Computed values

BPd₆Zn₂, (111) surface slab, ≈9-Å-thick layer, indices in the ordered crystal's lattice basis
functional: DFT-r2SCAN
work function φ: 4.75 eV

LaLi₂NaP₂ [P3̄m1], (112̄0) face, 10.7 Å slab
functional: DFT-HSE06
computed energy band gap: 1.55 eV

InAl3As2P2 [Pmm2]
functional: DFT-PBEsol
volume per atom: 22.8 Å^3/atom

ordered In₀.₂Ga₀.₈As₀.₂Sb₀.₈ [R3m]
functional: DFT (LDA)
mean density of states in a window of roughly ±0.4 eV centred on E_F: 0.060 states/eV per atom

y-YDS, tin replacing yttrium, substitution level 1/8
functional: DFT-PBEsol
substitutional energy: 6.99 eV

ordered Hf₀.₅Zr₀.₅Si₀.₅Ge₀.₅O₄ [I4̄m2]
functional: SOGGA
θ_D from the mean sound velocity: 588.0 K

YNbSi [P4/nmm]
functional: DFT-r2SCAN
volume per atom: 20.8 Å^3/atom

CsF₆Rb₂Sc [Fm3̄m]
functional: WC
remark: doubtful: it includes the strain energy of another functional's geometry
mixing energy relative to Cs₃ScF₆ and Rb₃ScF₆ in the Fm3̄m structure: 39.51 meV/atom

As₂B₅P₂Sb [R3m]
functional: GFN1-xTB (tight binding)
computed largest E_g near the Fermi energy: 0.932 eV
computed energy gap between occupied and unoccupied states: 0.932 eV

CaO₄Y₂ [Fd3̄m]
functional: OFR2
volume per atom: 15.5 Å^3/atom

Ag₂BaGa₃ [P6/mmm]
functional: DFT-PBEsol
C33: 133.8 GPa
C44: 37.90 GPa
ν_VRH: 0.290
aggregate compressional wave velocity V_P: 3.814 km s⁻¹
v_t (polycrystal): 2.073 km s⁻¹
θ_D from the mean sound velocity: 250.5 K

TaV2Ru [F-43m], neutral V vacancy (next to 4 Ru and 4 V), 32-atom cell
functional: HISS
mean density of states in a window of roughly ±0.4 eV centred on E_F: 0.566 states/eV per atom

Co₆FeMn₅ [Cmmm], (010) face, 11.9 Å slab
functional: DFT-r2SCAN
work function φ: 4.39 eV

ordered Ta₁.₇₅Nb₀.₂₅N [P3m1], neutral interstitial tantalum, 48-site supercell
functional: DFT-r2SCAN
largest host-atom relaxation distance: 0.364 Å

Fe₅O₈ [C2/m], (100) face, 14.3 Å slab
functional: DFT-PBEsol
surface energy σ: 0.93 J/m²

MgScY₂ [P4mm], (110) face, 7.4 Å slab
functional: HISS
mean density of states in a window of roughly ±0.2 eV centred on E_F: 1.232 states/eV per atom

AsHfRh [Pnma], (001) face, 11.3 Å slab
functional: DFT-r2SCAN
surface energy σ: 2.13 J/m²

MoSn₂ [I4/mcm], cadmium replacing tin, substitution level 1/16
functional: DFT-HSE06
substitutional energy: 1.04 eV

Ag₇Pd₅ [C2/m], (100) face, 12.9 Å slab
functional: DFT-r2SCAN
computed energy band gap: 0.00 eV

tellurium(VI) oxide (TeO₃) [P6₃22], neutral vacancy on the tellurium sublattice, 48-site supercell
functional: PBEsol+SOC
net spin magnetisation per cell: 5.999 μB
maximum atom-resolved spin moment: 0.701 μB
maximum on-site orbital magnetic moment (absolute value): 0.006 μB

MgZr2Pt, (110) film, about 12 Å thick, with In for the outermost Mg
functional: v2-sregTM
work function φ: 4.04 eV

Ru₅Sc₆Sn [Immm], (001) face, 6.8 Å slab
functional: DFT-PBEsol
work function φ: 4.09 eV

FeCoSi [Pnma], (010) surface, 7.4 Å film
functional: DFT (LDA)
magnetic moment: 0.92 Bohr magnetons per atom

ordered Cs₀.₅Rb₀.₅PbBi [Imm2], (010) face, 7.0 Å slab
functional: DFT-HSE06
surface energy σ: 0.13 J/m²

InSbSe₃, mercury replacing indium in a sheet, substitution level 1/4
functional: DFT-PBEsol
substitutional energy: 1.17 eV

Fe2GaSi [P4/mmm]
functional: DFT-r2SCAN
remark: doubtful
spin polarization near the Fermi level: -17.76 %

Ir₃MgNb₂ [P4/mmm]
functional: rVV10
mean density of states in a window of roughly ±0.2 eV centred on E_F: 0.804 states/eV per atom

B₂Ba₂MnO₆ [C2/m], (010) face, 8.0 Å slab
functional: DFT-r2SCAN
remark: not the ground state
electron affinity (EA): 1.95 eV

Se₄V₅ [I4/m], (101) face, 9.2 Å slab
functional: DFT-PBEsol
work function φ: 3.88 eV

C₃Ge₄Si₅ [P3m1], antimony replacing germanium (site 1 of 4), substitution level 1/12
functional: DFT-r2SCAN
unit cell dimension a: 3.561 Å
lattice constant c: 17.89 Å
⟨d_NN⟩ (dopant site, 3-fold coordination): 2.534 Å
lattice volume change on a per-atom basis: 2.910 %

CuBC4N4 [P-43m]
functional: DFT-HSE06
computed largest E_g near the Fermi energy: 4.822 eV
computed energy gap between occupied and unoccupied states: 4.822 eV

chalcopyrite In₀.₅Ga₀.₅Sb, zinc replacing indium, substitution level 1/8
functional: r2SCAN+rVV10
substitutional energy: 0.46 eV